Computed values

When tetragonal CaIrPdSi₂ (space group I-4m2, no. 119) is calculated with r2SCAN, the ε′(633 nm) is -6.9 and the absorptive part ε2 of the complex permittivity for 633 nm light is 13.
We ran r2SCAN+U on hexagonal Ba₅Cr₃O₁₂F (space group P6₃, no. 173) and found that its ∂Eg/∂p is 0.9 meV/GPa, its calculated band gap volume deformation potential is -0.06 eV, its calculated hydrostatic deformation potential of the lowest direct gap (dE/d ln V) is -0.08 eV, its logarithmic derivative of the magnetic moment with respect to volume is 0.13 and its hydrostatic bulk modulus is 63.7 GPa.
When orthorhombic KMnPuS₃ (space group Cmcm, no. 63) is calculated with HSE06, the calculated band-gap energy is 2.60 eV.
We ran r2SCAN+U on stibivanite-2O (VSb₂O₅) and found that its effective mass of electrons is 1.30 mₑ.